DFT results

Crystal, System, Functional, Partial charge per In atom (Hirshfeld) [e], Partial charge per H atom (Hirshfeld) [e], Hirshfeld ρs per In atom, Hirshfeld ρs per H atom
gaseous [(InH3)2]⁻, "doublet, rearranged, anion of: indium trihydride dimer", ωB97X-D3(BJ), 0.09, -0.20, 0.39, 0.04